Simulation summary

Calculations on random substitution of titanium by tungsten in orthorhombic TiSi2 (titanium silicide) (Fddd) (defect-to-lattice-site ratio 6.2:100, corresponding to 19% of the titanium positions) with DFT (PBEsol) yield a smallest nearest-neighbour separation between tungsten atoms of 3.17 Å, a minimum interatomic distance r_min for W-Ti pairs of 3.14 Å, a minimum interatomic distance r_min for W-Si pairs of 2.53 Å, a smallest nearest-neighbour separation between titanium atoms of 3.14 Å, a minimum interatomic distance r_min for Ti-Si pairs of 2.51 Å and a smallest nearest-neighbour separation between silicon atoms of 2.48 Å.
Calculations on the amorphous phase of Ru65W35 (prepared by the melt-quenching technique) with DFT (PBEsol) (remark: a learned potential made the glass) yield a minimum W–W pair distance r_min of 2.53 Å, a separation of the closest W–Ru pair of 2.33 Å and a minimum Ru–Ru pair distance r_min of 2.38 Å.